Computed values

The reaction [C4H3S]* + Mo(CO)6 → [C4H3S]Mo(CO)5* + CO at a full inhibitor layer of thiophene (bound by thiophene → C4H3S* + ½ H2; 3.9 per nm²), less one molecule per cell, on clean (100) surface of TiN (supercell area of 1.78 nm²) was studied in rev-vdW-DF2//r2SCAN+rVV10 (remark: not checked against measurements; from a constrained structure, not a true saddle), where its E$_{TS}$ relative to the separated reactants equals 1.10 eV and its transition-state energy relative to the adsorbed state equals 1.87 eV.
Within ωB97M-V//r2SCAN+rVV10, the reaction [C2H3O2]* + RuCpEt(CO)2 → [C2H3O2]Ru(C5H5)Et(CO)* + CO (RuCpEt(CO)2 = dicarbonyl(cyclopentadienyl)(ethyl)ruthenium) at a full inhibitor layer of acetic acid (bound by AcOH + OH* → C2H3O2* + H2O; 3.4 per nm²) on amorphous SiO$_{2}$ with 4.1×10¹⁴ OH/cm² (supercell area of 1.45 nm²) (remark: not checked against measurements; one patch of a glass that a learned potential made; the slab has a lower form) is found to have a ΔE$_{rxn}$ (separated reactants → adsorbed products) of 0.63 eV and an energy of the separated products relative to the separated reactants of 0.85 eV.
Within optB88-vdW//r2SCAN+rVV10, the reaction Ru(dmpd)* + H2 → RuH* + Hdmpd on amorphous HfO$_{2}$ with 6.7 OH·nm⁻² following the surface reaction O-H* + Ru(dmpd)2 → O-Ru(dmpd)* + Hdmpd (supercell area of 1.19 nm²) (remark: not checked against measurements; one patch of a glass that a learned potential made; the precursor's own reaction is doubtful; the reference surface relaxed to a lower form) is found to have an E$_{TS}$ relative to the separated reactants of 0.03 eV and a ΔE$_{rxn}$ (separated reactants → adsorbed products) of -0.08 eV.
Within transition-state theory on r2SCAN+rVV10, triethylaluminium adsorbed on a full inhibitor layer of butanethiol (bound by BuSH → C4H9S* + ½ H2; 6.1 per nm²) on bare W(110) (1.48 nm² cell, gas at 10 Pa) (remark: not checked against measurements; with estimated vibrations) is found to have a log10 θ$_{eq}$ of the intact molecule at 250 °C, neglecting reactions of -9.3.